| Compound | Symmetry | Functional | Calculated band gap [eV] |
|---|---|---|---|
| SnCu8Ge | P422 | HSE06 | 0.0 |